1. one-layer GaInSSe$_2$ sheet isostructural with α-In$_2$Se$_3$, atomic layers Se-Ga-S-In-Se counted from the bottom, a polar form but with AbBaC stacking, at its own relaxed lattice constant, the polar form being the fourfold-metal-below one: r²SCAN (remark: not checked against measurements) energy relative to the polar form 9.02 meV per 5-atom cell
2. single-layer α-In$_2$Se$_3$-structured Al$_2$SeTe$_2$ with atomic planes Te/Al/Se/Al/Te from the bottom up, in a form with both metals fourfold, on its own relaxed lattice: GGA-PBEsol (remark: not checked against measurements; the gap closes away from the polar form, so it's sensitive to the k-mesh) energy relative to the polar form 185.53 meV per 5-atom cell
3. In$_2$S$_3$ (monolayer, structure type α-In$_2$Se$_3$), at -1% biaxial strain, in a form with sixfold metals and the middle anion off-centre, on the polar form's lattice: r²SCAN (remark: not checked against measurements) energy relative to the polar form -8.83 meV per 5-atom cell
4. single quintuple layer of In$_2$SeTe$_2$ in the α-In$_2$Se$_3$ type with Se-In-Te-In-Te atomic sheets from the bottom, polar form: fourfold metal down, structure: reversed, fourfold metal up, lattice of the polar form: LDA (remark: not checked against measurements; the gap closes away from the polar form, so it's sensitive to the k-mesh) energy relative to the polar form 18.90 meV per 5-atom cell
5. Al$_2$Te$_3$ (monolayer, structure type α-In$_2$Se$_3$), in a form with sixfold metals and the middle anion centred (AbCaB), on its own relaxed lattice: LDA (remark: not checked against measurements; the gap closes away from the polar form, so it's sensitive to the k-mesh) energy relative to the polar form 67.43 meV per 5-atom cell
6. α-In$_2$Se$_3$-type monolayer AlGaTe$_3$ (Te-Al-Te-Ga-Te, bottom to top), reversed form (fourfold metal on top), relaxed cell, vs. polar form with fourfold metal at bottom: r2SCAN+rVV10 (remark: not checked against measurements; the gap closes away from the polar form, so it's sensitive to the k-mesh; the polar form is unstable) energy relative to the polar form -360.89 meV per 5-atom cell
7. single quintuple layer of Al$_2$SSe$_2$ in the α-In$_2$Se$_3$ type with S-Al-Se-Al-Se atomic sheets from the bottom, the polar form is the one with its fourfold metal below, in a form with sixfold metals and the middle anion off-centre, on its own relaxed lattice: r2SCAN+rVV10 (remark: not checked against measurements) energy relative to the polar form 83.60 meV per 5-atom cell
8. Al$_2$S$_2$Se monolayer, α-In$_2$Se$_3$ structure, sulfur-aluminum-sulfur-aluminum-selenium from the bottom, polar form: fourfold metal down, structure: reversed, fourfold metal up, lattice of the polar form: r2SCAN+rVV10 (remark: not checked against measurements) energy relative to the polar form 58.60 meV per 5-atom cell, electrostatic potential step (vacuum above minus below) 2.267 V